DFT results

[r²SCAN] Cu1 Rb1 S3 Sc1 (Cmcm, no. 63): formation energy = -1.4 eV/atom
[r2SCAN+U] Cr1 In1 Mo2 O8 (P-3m1, no. 164): nearest neighbours (Mo–O) = 1.72 Å, nearest neighbours (Cr–O) = 1.96 Å, nearest neighbours (In–O) = 2.90 Å
[r²SCAN] Na2MnRh2S6 (C2/m): formation energy = -0.9 eV/atom
[r²SCAN] C1 Co2 P2 Sr2 (C2/m, no. 12): mean Bader charge (Sr) = 1.39 e, mean Bader charge (Co) = 0.22 e, mean Bader charge (C) = -1.07 e, mean Bader charge (P) = -1.07 e